Calculated properties

When an O atom (bonded to 2 Ga and 1 Zn; 3.14 Å from the defect) at an O vacancy (charge 0; the missing O was bonded to 3 Ga; nearest metals Ga at 1.5 Å, Ga at 1.9 Å, Ga at 2.2 Å, Ga at 3.1 Å and Zn at 3.4 Å) in amorphous Ga-Zn oxide (Ga:Zn = 2:1) is calculated with LAK on r2SCAN geometries (remark: such values missed their lab check; a learned potential made the glass; includes a lasting rearrangement of the glass), the C_Q (e²qQ/h) of ¹⁷O is 3.89 MHz.

When an O atom (bonded to 3 In and 1 Ga; 3.11 Å from the defect) at interstitial H (charge +1; as a hydroxyl; nearest metals In at 2.5 Å, In at 2.6 Å, In at 2.8 Å, Ga at 2.8 Å and In at 3.1 Å) in In-Ga-O in the amorphous phase (In:Ga at. ratio 2:1) is calculated with LAK on r2SCAN geometries (remark: such values missed their lab check; a learned potential made the glass), the C_Q (e²qQ/h) of ¹⁷O is 3.94 MHz.

We ran LAK on r2SCAN geometries on an O atom (bonded to 1 In and 2 Ga; 3.24 Å from the defect) at an O vacancy (charge 0; the missing O was bonded to 1 In and 2 Ga; nearest metals In at 1.7 Å, Ga at 1.8 Å, Ga at 2.8 Å, Ga at 3.1 Å and In at 3.3 Å) in amorphous In-Ga oxide (In:Ga = 1:2) (remark: such values missed their lab check; a learned potential made the glass; includes a lasting rearrangement of the glass) and found that its C_Q (e²qQ/h) of ¹⁷O is 4.85 MHz.

We ran r2SCAN meta-GGA on an O atom (bonded to 4 In; 2.70 Å from the defect) at an O vacancy holding one H (charge +1; as H on metal; the missing O was bonded to 3 In; nearest metals In at 2.0 Å, In at 2.3 Å, In at 3.4 Å, In at 3.6 Å and In at 3.8 Å) in In-Zn-O in the amorphous phase (In:Zn at. ratio 2:1) (remark: such values missed their lab check; a learned potential made the glass) and found that its C_Q (e²qQ/h) of ¹⁷O is 1.17 MHz and its EFG asymmetry parameter η is 0.29.

We ran HSE06 on r2SCAN geometries on an O atom (bonded to 1 Ga and 3 Zn; 2.83 Å from the defect) at an O vacancy holding one H (charge +1; as H on metal; the missing O was bonded to 1 Ga and 2 Zn; nearest metals Ga at 1.8 Å, Zn at 1.9 Å, Zn at 2.4 Å, Zn at 3.3 Å and Zn at 3.6 Å) in Ga-Zn-O in the amorphous phase (Ga:Zn at. ratio 1:5) (remark: such values missed their lab check; a learned potential made the glass; the sign means little, as η is near 1) and found that its C_Q (e²qQ/h) of ¹⁷O is -2.13 MHz.

When an O atom (bonded to 2 Ga and 1 Zn; 3.36 Å from the defect) at an O vacancy (charge 0; the missing O was bonded to 1 Ga and 3 Zn; nearest metals Ga at 1.4 Å, Zn at 2.0 Å, Zn at 2.4 Å, Zn at 2.5 Å and Ga at 3.4 Å) in amorphous Ga-Zn oxide (Ga:Zn = 1:2) is calculated with LAK on r2SCAN geometries (remark: such values missed their lab check; a learned potential made the glass; includes a lasting rearrangement of the glass), the C_Q (e²qQ/h) of ¹⁷O is 4.20 MHz.

We ran r2SCAN meta-GGA on an O atom (bonded to 2 In and 1 Ga; 2.03 Å from the defect) at interstitial H (charge +1; as a hydroxyl; nearest metals Zn at 2.6 Å, In at 2.6 Å, In at 2.7 Å, In at 2.7 Å and In at 2.8 Å) in amorphous In-Ga-Zn oxide (In:Ga:Zn = 5:1:3) (remark: such values missed their lab check; a learned potential made the glass) and found that its C_Q (e²qQ/h) of ¹⁷O is 4.83 MHz and its EFG asymmetry parameter η is 0.12.

When an O atom (bonded to 1 In and 3 Zn; 3.10 Å from the defect) at an O vacancy holding two H (charge +2; as one H on metal and a hydroxyl; the missing O was bonded to 2 In and 1 Zn; nearest metals Zn at 1.9 Å, In at 2.0 Å, In at 2.0 Å, In at 3.2 Å and Zn at 3.9 Å) in In-Zn-O in the amorphous phase (In:Zn at. ratio 1:2) is calculated with HSE06 on r2SCAN geometries (remark: such values missed their lab check; a learned potential made the glass), the C_Q (e²qQ/h) of ¹⁷O is 2.77 MHz.

When an O atom (bonded to 2 In and 1 Zn; 2.44 Å from the defect) at an O vacancy with one H 2.7 Å away (charge -1; as H on metal; the missing O was bonded to 2 In and 1 Ga; the metals nearest to the vacant site are In at 1.5 Å, Ga at 1.7 Å, In at 2.9 Å, Zn at 3.2 Å and In at 3.3 Å) in amorphous phase of In-Ga-Zn-O with 3:1:1 cation stoichiometry is calculated with LAK on r2SCAN geometries (remark: such values missed their lab check; a learned potential made the glass; metals trap two of the electrons, and in HSE06 such forms are almost never as stable as charge +1; includes a lasting rearrangement of the glass), the C_Q (e²qQ/h) of ¹⁷O is 3.61 MHz.

When an O atom (bonded to 1 In, 1 Ga and 2 Zn; 3.52 Å from the defect) (the higher in coupling of 2 such) at interstitial H (charge +1; as a hydroxyl; nearest metals Ga at 2.4 Å, Ga at 2.5 Å, Zn at 2.8 Å, In at 3.4 Å and Zn at 3.5 Å) in amorphous In-Ga-Zn oxide (In:Ga:Zn = 1:3:6) is calculated with HSE06 on r2SCAN geometries (remark: such values missed their lab check; a learned potential made the glass), the C_Q (e²qQ/h) of ¹⁷O is -2.09 MHz.

We ran HSE06 on r2SCAN geometries on an O atom (bonded to 3 Ga; 2.87 Å from the defect) at interstitial H (charge -1; as H on metal; nearest metals Ga at 1.5 Å, Ga at 2.4 Å, Ga at 2.8 Å, Ga at 3.1 Å and Ga at 3.3 Å) in amorphous In-Ga-Zn oxide (In:Ga:Zn = 2:3:1) (remark: such values missed their lab check; a learned potential made the glass; usually not the lowest form at this charge; includes a lasting rearrangement of the glass) and found that its C_Q (e²qQ/h) of ¹⁷O is 5.93 MHz.

When an O atom (bonded to 3 Ga; 2.51 Å from the defect) at an O vacancy with one H 2.8 Å away (charge -1; as H on metal; the missing O was bonded to 3 Ga; the metals nearest to the vacant site are Ga at 1.5 Å, Ga at 1.6 Å, Ga at 2.3 Å, Ga at 2.9 Å and Ga at 3.1 Å) in amorphous Ga-Zn oxide (Ga:Zn = 5:1) is calculated with r2SCAN meta-GGA (remark: such values missed their lab check; a learned potential made the glass; metals trap two of the electrons; the sign means little, as η is near 1), the C_Q (e²qQ/h) of ¹⁷O is 5.12 MHz and the EFG asymmetry parameter η is 0.96.